DFT results

Calculations on the Co2Ni13 (2-10) surface [P-1, #2] with r2SCAN yield a work function of 4.9 eV.

Calculations on hafnium pyrovanadate (HfV2O7) [R-3, #148] with r2SCAN+U+rVV10 yield a density of 3.95 g/cm³ and an energy above competing phases of 0 meV/atom.

Calculations on palladium diarsenide (PdAs2) [Pnnm, #58] with r2SCAN yield a net magnetic moment of 0.0 μB/atom.

With r2SCAN, we obtain for AuSiP [P63mc, #186] a volume of 20 Å³/atom.